According to MACE-MPA-0+D3(BJ) (machine-learned potential), ordered In0.25Al0.75Se in P63mc has an elastic constant C44 of 12.90 GPa and a Poisson's ratio (Voigt–Reuss–Hill average) of 0.272.
According to rigid-ion Morse (force field), Ba2Sc2O5 in P4/mmm has an elastic constant C44 of 41.50 GPa and a Poisson's ratio (Voigt–Reuss–Hill average) of 0.310.
According to SevenNet-0 (machine-learned potential), MnRu2PtNi4 in P4/mmm (at the lattice parameters of MnCo2PtNi4) has an elastic constant C44 of 106.7 GPa, a Poisson's ratio (Voigt–Reuss–Hill average) of 0.376, a longitudinal wave speed cL in a polycrystal of 6.008 km s⁻¹, a polycrystalline shear wave velocity of 2.679 km s⁻¹ and a Debye temperature derived from elastic moduli of 395.5 K.
According to EAM (force field), Ti4Ag3 in I4/mmm has an elastic constant C44 of 47.94 GPa, a Poisson's ratio (Voigt–Reuss–Hill average) of 0.357, a longitudinal wave speed cL in a polycrystal of 4.453 km s⁻¹, a polycrystalline shear wave velocity of 2.097 km s⁻¹ and a Debye temperature derived from elastic moduli of 269.2 K.
According to MACE-MPA-0 (machine-learned potential), TiMnCo6 in P4/mmm has an elastic constant C44 of 129.3 GPa, a Poisson's ratio (Voigt–Reuss–Hill average) of 0.283, a longitudinal wave speed cL in a polycrystal of 5.559 km s⁻¹, a polycrystalline shear wave velocity of 3.056 km s⁻¹ and a Debye temperature derived from elastic moduli of 449.2 K.
According to PET-OMat-S (machine-learned potential), NiGaSe2 in P-4m2 has an elastic constant C44 of 30.12 GPa, a Poisson's ratio (Voigt–Reuss–Hill average) of 0.352, a longitudinal wave speed cL in a polycrystal of 4.027 km s⁻¹, a polycrystalline shear wave velocity of 1.922 km s⁻¹ and a Debye temperature derived from elastic moduli of 230.7 K.
According to MACE-MPA-0 (machine-learned potential), HfZr2NbO8 in I4/mmm has an elastic constant C44 of 46.10 GPa, a Poisson's ratio (Voigt–Reuss–Hill average) of 0.333, a longitudinal wave speed cL in a polycrystal of 7.112 km s⁻¹, a polycrystalline shear wave velocity of 3.561 km s⁻¹ and a Debye temperature derived from elastic moduli of 533.6 K.
According to GFN1-xTB (tight binding), TaSi4C5 in P3m1 (remark: doubtful: the cell is unstable against strain in DFT) has an elastic constant C44 of 70.86 GPa, a Poisson's ratio (Voigt–Reuss–Hill average) of 0.275, a longitudinal wave speed cL in a polycrystal of 7.955 km s⁻¹, a polycrystalline shear wave velocity of 4.433 km s⁻¹ and a Debye temperature derived from elastic moduli of 645.6 K.
At the MACE-MPA-0 (machine-learned potential) level, Pd3AgSn2Sb6 in R-3 shows an elastic constant C44 of 14.38 GPa, a Poisson's ratio (Voigt–Reuss–Hill average) of 0.401, a longitudinal wave speed cL in a polycrystal of 3.284 km s⁻¹, a polycrystalline shear wave velocity of 1.333 km s⁻¹ and a Debye temperature derived from elastic moduli of 154.8 K.
At the PET-OMat-S (machine-learned potential) level, MgCoPt2B in P4/mmm (at the lattice parameters of MgCoNi2B) shows an elastic constant C44 of 98.75 GPa, a Poisson's ratio (Voigt–Reuss–Hill average) of 0.340, a longitudinal wave speed cL in a polycrystal of 6.280 km s⁻¹, a polycrystalline shear wave velocity of 3.092 km s⁻¹ and a Debye temperature derived from elastic moduli of 460.5 K.
According to PET-OMat-S+D3(BJ) (machine-learned potential), Cd5BeSe4Te2 in P3m1 has an elastic constant C44 of 11.23 GPa, a Poisson's ratio (Voigt–Reuss–Hill average) of 0.395, a longitudinal wave speed cL in a polycrystal of 3.332 km s⁻¹, a polycrystalline shear wave velocity of 1.386 km s⁻¹ and a Debye temperature derived from elastic moduli of 152.7 K.
According to PET-OMat-S+D3(BJ) (machine-learned potential), Mg5Mn2Se3Te4 in R3m has an elastic constant C44 of 9.33 GPa, a Poisson's ratio (Voigt–Reuss–Hill average) of 0.378, a longitudinal wave speed cL in a polycrystal of 3.797 km s⁻¹, a polycrystalline shear wave velocity of 1.680 km s⁻¹ and a Debye temperature derived from elastic moduli of 183.4 K.
At the SevenNet-l3i5 (machine-learned potential) level, Lu2NO in R-3m shows an elastic constant C44 of 94.11 GPa, a Poisson's ratio (Voigt–Reuss–Hill average) of 0.279, a longitudinal wave speed cL in a polycrystal of 5.028 km s⁻¹, a polycrystalline shear wave velocity of 2.783 km s⁻¹ and a Debye temperature derived from elastic moduli of 393.1 K.
At the PET-MAD-S 1.6 (machine-learned potential) level, Al7Bi3As2Sb2 in R3m shows an elastic constant C44 of 26.55 GPa, a Poisson's ratio (Voigt–Reuss–Hill average) of 0.266, a longitudinal wave speed cL in a polycrystal of 4.250 km s⁻¹, a polycrystalline shear wave velocity of 2.401 km s⁻¹ and a Debye temperature derived from elastic moduli of 259.6 K.
According to SevenNet-l3i5 (machine-learned potential), TiCrC in R3m has an elastic constant C44 of 44.87 GPa, a Poisson's ratio (Voigt–Reuss–Hill average) of 0.347, a longitudinal wave speed cL in a polycrystal of 6.404 km s⁻¹, a polycrystalline shear wave velocity of 3.102 km s⁻¹ and a Debye temperature derived from elastic moduli of 460.6 K.
According to SevenNet-l3i5 (machine-learned potential), TiIr2 in I41/amd has an elastic constant C44 of 104.3 GPa, a Poisson's ratio (Voigt–Reuss–Hill average) of 0.349, a longitudinal wave speed cL in a polycrystal of 4.809 km s⁻¹, a polycrystalline shear wave velocity of 2.317 km s⁻¹ and a Debye temperature derived from elastic moduli of 315.6 K.
According to DFT-r2SCAN, Sc2PtGa in P4/mmm (at the lattice parameters of Sc2CoGa) (remark: doubtful: differences from other cells or methods may come from unequal k-meshes, smearings or other settings) has an elastic constant C44 of 78.51 GPa.
According to MACE-MPA-0+D3(BJ) (machine-learned potential), Pb2Nd2ZnW2O12 in R-3 has an elastic constant C44 of 52.17 GPa, a Poisson's ratio (Voigt–Reuss–Hill average) of 0.315, a longitudinal wave speed cL in a polycrystal of 4.615 km s⁻¹, a polycrystalline shear wave velocity of 2.399 km s⁻¹ and a Debye temperature derived from elastic moduli of 338.3 K.
According to DFT-r2SCAN, MgLuCu2 in Fm-3m has an elastic constant C44 of 36.66 GPa, a Poisson's ratio (Voigt–Reuss–Hill average) of 0.326, a longitudinal wave speed cL in a polycrystal of 3.969 km s⁻¹, a polycrystalline shear wave velocity of 2.017 km s⁻¹ and a Debye temperature derived from elastic moduli of 260.9 K.
At the PET-MAD-S 1.6 (machine-learned potential) level, LiNbTe2 in P63/mmc shows an elastic constant C44 of 33.54 GPa, a Poisson's ratio (Voigt–Reuss–Hill average) of 0.222, a longitudinal wave speed cL in a polycrystal of 3.907 km s⁻¹, a polycrystalline shear wave velocity of 2.337 km s⁻¹ and a Debye temperature derived from elastic moduli of 271.1 K.
According to MACE-MPA-0 (machine-learned potential), PtPdGe2Si2 in R-3m has an elastic constant C44 of 16.58 GPa, a Poisson's ratio (Voigt–Reuss–Hill average) of 0.434, a longitudinal wave speed cL in a polycrystal of 4.277 km s⁻¹, a polycrystalline shear wave velocity of 1.456 km s⁻¹ and a Debye temperature derived from elastic moduli of 189.5 K.
At the PET-OMat-S (machine-learned potential) level, Hf2Cu2AlSiAs2 in P-4m2 shows an elastic constant C44 of 61.45 GPa, a Poisson's ratio (Voigt–Reuss–Hill average) of 0.306, a longitudinal wave speed cL in a polycrystal of 4.667 km s⁻¹, a polycrystalline shear wave velocity of 2.469 km s⁻¹ and a Debye temperature derived from elastic moduli of 324.0 K.
At the MACE-MPA-0 (machine-learned potential) level, CdBe3Se2Te2 in R3m shows an elastic constant C44 of 23.44 GPa, a Poisson's ratio (Voigt–Reuss–Hill average) of 0.296, a longitudinal wave speed cL in a polycrystal of 4.477 km s⁻¹, a polycrystalline shear wave velocity of 2.408 km s⁻¹ and a Debye temperature derived from elastic moduli of 280.8 K.
According to PET-OMat-S (machine-learned potential), Au3AgIn5 in I-4m2 has an elastic constant C44 of 11.76 GPa, a Poisson's ratio (Voigt–Reuss–Hill average) of 0.385, a longitudinal wave speed cL in a polycrystal of 2.708 km s⁻¹, a polycrystalline shear wave velocity of 1.173 km s⁻¹ and a Debye temperature derived from elastic moduli of 136.6 K.
According to DFT-PBEsol, Lu2Pd3ZnSi4 in P-4m2 has an elastic constant C44 of 53.84 GPa, a Poisson's ratio (Voigt–Reuss–Hill average) of 0.345, a longitudinal wave speed cL in a polycrystal of 4.829 km s⁻¹, a polycrystalline shear wave velocity of 2.346 km s⁻¹ and a Debye temperature derived from elastic moduli of 309.7 K.
According to PET-OMat-S (machine-learned potential), Ti2W2C3 in R-3m (remark: doubtful: the cell is unstable against strain in DFT) has an elastic constant C44 of 32.51 GPa, a Poisson's ratio (Voigt–Reuss–Hill average) of 0.340, a longitudinal wave speed cL in a polycrystal of 5.090 km s⁻¹, a polycrystalline shear wave velocity of 2.507 km s⁻¹ and a Debye temperature derived from elastic moduli of 370.6 K.
According to PET-OMat-S (machine-learned potential), Hf3NbZn8 in P3m1 has an elastic constant C44 of 60.90 GPa, a Poisson's ratio (Voigt–Reuss–Hill average) of 0.270, a longitudinal wave speed cL in a polycrystal of 4.476 km s⁻¹, a polycrystalline shear wave velocity of 2.512 km s⁻¹ and a Debye temperature derived from elastic moduli of 328.9 K.
At the PET-OMAD-S (machine-learned potential) level, Ca3Au2AgTl3 in P-62m shows an elastic constant C44 of 29.48 GPa, a Poisson's ratio (Voigt–Reuss–Hill average) of 0.322, a longitudinal wave speed cL in a polycrystal of 2.845 km s⁻¹, a polycrystalline shear wave velocity of 1.458 km s⁻¹ and a Debye temperature derived from elastic moduli of 169.4 K.
According to DFT-r2SCAN, WRu5Si4 in P4/mmm has an elastic constant C44 of 87.43 GPa, a Poisson's ratio (Voigt–Reuss–Hill average) of 0.317, a longitudinal wave speed cL in a polycrystal of 6.611 km s⁻¹, a polycrystalline shear wave velocity of 3.419 km s⁻¹ and a Debye temperature derived from elastic moduli of 487.2 K.
At the PET-OMat-S (machine-learned potential) level, Zr4CuNi in I422 shows an elastic constant C44 of 32.18 GPa, a Poisson's ratio (Voigt–Reuss–Hill average) of 0.431, a longitudinal wave speed cL in a polycrystal of 4.346 km s⁻¹, a polycrystalline shear wave velocity of 1.517 km s⁻¹ and a Debye temperature derived from elastic moduli of 193.4 K.
At the PET-OMat-S (machine-learned potential) level, UAuAs2 in P4/nmm shows an elastic constant C44 of 5.26 GPa and a Poisson's ratio (Voigt–Reuss–Hill average) of 0.409.
At the DFT-r2SCAN level, K3SF in Pm-3m shows an elastic constant C44 of 11.04 GPa, a Poisson's ratio (Voigt–Reuss–Hill average) of 0.256, a longitudinal wave speed cL in a polycrystal of 4.753 km s⁻¹, a polycrystalline shear wave velocity of 2.724 km s⁻¹ and a Debye temperature derived from elastic moduli of 307.0 K.